Simulation summary

We ran r²SCAN on MnCoPtNi intermetallic [Pmmm] and found that its volume is 13 Å³/atom.
When CsBr2 (cesium bromide) [C2/m] is calculated with HSE, the volume is 49 Å³/atom.
When MgLaCuP2 (magnesium lanthanum copper phosphide) [Cm] is calculated with HSE, the volume is 21 Å³/atom.
We ran r²SCAN on TiNb3Co4Ni2Al2 [Cm] and found that its volume is 13 Å³/atom.